Crystal  Space group  Case  Theory  Remark  Result
Cr2Sc2Ba3As2O5  I4/mmm, no. 139  neutral point defect V_Sc, under scandium-rich conditions  r²SCAN  -  unrelaxed formation energy 12.89 eV; change of net moment 0.0 μB
AuLaBaTe3(010) slab  Cmcm, no. 63  Ba termination above 2 Te, from the bulk band edges  HSE06  -  electron affinity 1.90 eV
rock-salt PbSe  #225  substitutional Er impurity at the Pb site, under the most favorable growth conditions for the defect  r2SCAN+rVV10 with HSE06 band edges  further charges may be stable  formation energy with Fermi level in mid gap -0.32 eV
TiHf7O16  P1, no. 1  point defect V_Ti  r2SCAN with HSE06 band edges  -  unpaired electrons (charge +3) 1; unpaired electrons (charge +1) 1; unpaired electrons (charge 0) 0.00; unpaired electrons (charge -1) 1; unpaired electrons (charge -2) 0.00; unpaired electrons (charge -3) 1